DFT results

The reaction O(surface) + 2 HF(g) → 2 F(surface) + H2O(g) on (0001) surface of α-quartz SiO$_2$ at 9.7 F nm⁻², after substitution of 2.8 O nm⁻² by 2 F apiece (1.44 nm² slab cell) was studied in rev-vdW-DF2//r²SCAN+rVV10 (remark: not checked against measurements), where its mean reaction energy (from zero up to this coverage) equals -0.71 eV and its mean reaction energy (from 2.1 per nm² up to this coverage) equals -0.76 eV.